Simulation summary

Task: estimate the PBEsol on HSE06 geometries result for Si-site Co in 3C-SiC in No. 216 (3C polytype, charge -1, spin 2, about D2d symmetry, nucleus: Si with 4 C at 1.85 to 1.90 Å, 3.07 Å from the atom with the most spin, mean of 4 alike) (remark: not a gapped ground state in this method; the isotropic part lacks core polarization).
Answer: isotropic ²⁹Si hyperfine coupling a -3.77 MHz and axial ²⁹Si hyperfine coupling b (A∥ = a + 2b) -0.62 MHz

Q: What does DD-PBE0 on HSE06 geometries give for the Pt-Ga pair (Pt(Si)–Ga(Si)) in Si (charge 0, spin 1/2, about Cs symmetry, nucleus: Si with 4 Si at 2.35 to 2.36 Å, 5.88 Å from the atom with the most spin, mean of 2 alike) (remark: the isotropic part lacks core polarization)?
A: The isotropic ²⁹Si hyperfine coupling a is -20.1 MHz and the axial ²⁹Si hyperfine coupling b (A∥ = a + 2b) is -3.88 MHz.